DFT results

| Compound | Space group | Method | Bulk modulus B0 [GPa] |
|---|---|---|---|
| Co2Si2TiZr | Imma | PBEsol | 177 |